First-principles data

With a fit to the RPA's screening (on r2SCAN's bands), we obtain for Na5PS4Br2 (space group #38) an inverse range of the screening of 1.17 Å⁻¹.

Calculations on Li2VP2 (space group #164) with r2SCAN yield a highest vibration at Γ, without the longitudinal shift of 459 cm⁻¹, a lowest optical vibration of 160 cm⁻¹ and a root-mean-square frequency of the vibrations of 305 cm⁻¹.

With r2SCAN, we obtain for Li2CuSb (space group #216) a net moment of 0.0 μB per atom.

Calculations on MgSeCl6 (space group R-3) with r2SCAN+rVV10 yield a density of 2.91 g/cm³, an energy above competing phases of 117 meV/atom and a cohesive energy of 2.59 eV/atom.

With anisotropic Eliashberg theory in PBEsol, we obtain for RaAu (space group Fm-3m) a superconducting temperature by anisotropic Eliashberg theory of 0.0 K.

Calculations on tetragonal CsPb2Cl5 with r2SCAN, of the electrons alone, at long wavelengths yield a birefringence of 0.235 and a refractive index of 1.946.

Calculations on TlInTe2 (space group #166) with r2SCAN yield a net moment of 0.0 μB per atom.

Calculations on Ta5GeB2 (space group I4/mcm) with PBE, from the Fermi surface yield a mean plasma frequency of 3.38 eV.

Calculations on Nb3Te2 (space group I4/mmm) with r2SCAN+rVV10 yield a volume of 23 Å³ per atom.

With r2SCAN, we obtain for Ti3Sn (space group Pm-3n) (no spin) an energy of formation of -0.3 eV per atom.

With r2SCAN, we obtain for ThMgNi4 (space group #216) a density of 9.33 g/cm³, an energy above competing phases of -27 meV/atom, a cohesive energy of 4.73 eV/atom and a states at Fermi level of 0.36 per eV per atom.

Calculations on ZrSi2-type TiGe2 with PBEsol yield a resistivity at 300 K of 24 μΩ cm. Measurements on TiGe2 (Fddd) find a resistivity of 20 μΩ cm.